Computed values

Crystal; System; Method; Remark; Transition level above valence band of monolayer WSe2 (+1/0) [eV]; Transition level above valence band of monolayer WSe2 (0/-1) [eV]
interstitial hydrogen near the interface between amorphous HfO₂ and monolayer WSe₂; 0.4 Å into the monolayer WSe2 from interface 1, bonded to 1 O at charge +1, bonded to 1 Hf at charge -1; TASK; "one site in one model; one charge is only metastable; its depth differs with its charge; the same calculation in HSE06 missed its lab check"; 2.67; -0.38